formula; case; method; remark; result
antiparallel bilayer of GaSe-type InTe sliding from AbbA BaaB to AbbA CbbC stacking; sites lettered from the bottom, anions in capitals; rev-vdW-DF2; not checked against measurements; fixed lattice constant (a = a_monolayer) 4.324 angstrom
an α-In2Se3-type monolayer of AlGaS2Se (S-Al-Se-Ga-S from the bottom); relaxed from a polar start, fourfold metal below and sixfold above; r2SCAN+rVV10; another form is lower than the polar one; in-plane lattice parameter a 3.635 angstrom